Calculated properties

An As_{N}-H_{i} pair in wurtzite GaN (P6_3mc) (charge -1, atom: Ga with 1 H at 1.61 Å, 3 N at 1.99 to 2.00 Å and 1 As at 2.30 Å, 1.6 Å from the defect) was studied in r2SCAN, where its Bader charge of Ga (ground state) equals 1.44 e and its change in the Bader charge of Ga (from the perfect crystal) equals -0.17 e.
Within r2SCAN, C on O's site next to N on O's site in beta-Ga2O3 (C2/m) (charge -1, on the O site with 3 Ga at 1.84 to 1.94 Å) is found to have a Bader charge of Ga (mean over 2 atoms 2.3 Å from the defect's centre, the lower in value of 2 sorts there) of 1.67 e, a Bader charge of Ga (mean over 2 atoms 2.3 Å from the defect's centre, the higher in value of 2 sorts there) of 1.82 e, a Bader charge of Ga (one atom 2.4 Å from the defect's centre, the lower in value of 2 sorts there) of 1.77 e, a Bader charge of Ga (one atom 2.4 Å from the defect's centre, the higher in value of 2 sorts there) of 1.92 e, a Bader charge of O (mean over 4 atoms 2.7 Å from the defect's centre) of -1.31 e and a Bader charge of O (mean over 3 atoms 3.4 Å from the defect's centre) of -1.30 e.
An O_{As}-O_{As} pair in ZB GaAs (charge +2, atom: Ga with 2 O at 1.98 Å and 2 As at 2.56 Å, 2.0 Å from the defect) was studied in r2SCAN, where its Bader charge of Ga (ground state) equals 1.16 e and its change in the Bader charge of Ga (from the perfect crystal) equals 0.49 e.
A V_{O}-V_{Zn} pair in ZnGaInO4 (P2/m) (row-ordered Ga/Zn, charge state 0, at the O site coordinated by 2 Ga (1.88–2.15 Å) and 2 Zn (1.97 Å)) was studied in r2SCAN, where its Bader charge of Ga (one atom 2.8 Å from the defect's centre) equals 1.86 e, its Bader charge of O (one atom 2.9 Å from the defect's centre) equals -1.29 e, its Bader charge of O (mean over 2 atoms 3.1 Å from the defect's centre) equals -1.29 e, its Bader charge of O (one atom 3.3 Å from the defect's centre) equals -1.28 e, its Bader charge of Ga (one atom 3.4 Å from the defect's centre) equals 1.94 e and its Bader charge of Zn (one atom 3.4 Å from the defect's centre) equals 1.35 e.
Ga (single atom) / free-standing 1L h-BN with one V_N (adsorption site on approach from below) was studied in r2SCAN+rVV10, where its Bader charge of Ga equals 0.27 e, its Hirshfeld moment of Ga equals 0.00 μB, its net spin moment equals 0 μB and its shortest Ga-B distance equals 2.11 Å.